Simulation summary

crystal & system & functional & remark & result \\
\hline
amorphous Ga-Zn oxide (Ga:Zn = 1:5) & O atom (neighbours Zn at 1.88 Å (which has 4 O), Zn at 1.90 Å (4 O), Zn at 1.90 Å (4 O)), defect-free, quenched sample 5, 1 eV broadening, energy scale calibrated to ZnO's measured peak & LAK with a full core hole on r²SCAN geometries & such values missed their lab check; a learned potential made the glass & O K-edge XANES onset energy at σ = 0.25 Mb 531.34 eV; O K-edge absorption centroid position in the 528–548 eV window 538.71 eV; photon energy of the 1st of 3 absorption maxima at the oxygen K edge 534.6 eV; O K-edge XAS peak position (peak 2 of 3) 538.5 eV; energy of the 3rd of 3 peaks in the O K-edge XAS spectrum 546.7 eV \\
Ge(100)-(2×1), with one OH and one H on each dimer, and every OH on the same side of the row & Cl atom (bonded to Ge of the surface; accepting an H bond from O) of reacted HCl (split into Cl (on Ge) and H2O (with OH from the slab, with no bond to the surface)), coverage 0.78 per nm² & PBEsol ΔSCF on r²SCAN+rVV10 geometries & not checked against measurements; other products may be lower & Cl 2p3/2 binding energy shift relative to Cl bonded to H in gas-phase HCl -3.87 eV \\
amorphous GaZnO_x (Ga/Zn = 1/1) & O atom (bonded to 2 Ga and 1 Zn; 3.06 Å from the defect) at an O vacancy with one H 2.2 Å away (charge -1; as H on metal; the missing O was bonded to 1 Ga and 3 Zn; the metals nearest to the vacant site are Ga at 1.5 Å, Zn at 1.7 Å, Zn at 1.8 Å, Zn at 2.0 Å and Ga at 3.3 Å) & LAK on r²SCAN geometries & such values missed their lab check; a learned potential made the glass; metals trap two of the electrons & oxygen-17 quadrupolar coupling C_Q 4.77 MHz \\
second transition state in the aqueous cleavage of the Si-O bond of Si(OH)3-OH by water & 2 further explicit waters, in pure water, associative path; at this point: Si-O breaks and 2 H transfers & B3LYP-D4/C-PCM & - & Si–O_LG distance (LG: leaving group) 1.789 Å; imag. freq. (abs. value) 461 cm-1 \\